{"formula": "LaScTeO6", "sg": "P-31c, no. 163", "xc": "DFT-r2SCAN", "electronic permittivity": 3.75, "ionic permittivity": 11.7, "refractive index": 1.94, "birefringence": 0.100, "reflectance below the gap": 0.102, "electronic polarisability [Å³ per formula unit]": 14.5}
{"formula": "InGeTe3", "sg": "P-31m, no. 162", "xc": "r2SCAN and r2SCAN+rVV10", "static dielectric constant": 18.0}
{"formula": "Bi2NiGaO6", "sg": "R3", "xc": "r2SCAN+U", "remark": "without LO-TO splitting", "highest zone-center phonon frequency [cm-1]": 619}
{"formula": "CsKNa2Li12Si4O16", "sg": "I4/m", "xc": "DFT-r2SCAN", "vibrational free energy (50 K) [meV/atom]": 78, "vibrational free energy (100 K) [meV/atom]": 77, "vibrational free energy (200 K) [meV/atom]": 69, "vibrational free energy (298 K) [meV/atom]": 55, "vibrational free energy (600 K) [meV/atom]": -23, "vibrational free energy (1000 K) [meV/atom]": -179}